First-principles data

At the DFT-r2SCAN level, Pt<sub>3</sub>V<sub>2</sub>Sc<sub>3</sub> (space group P6<sub>3</sub>/mcm) shows an atomic volume of 17.6 Å^3/atom.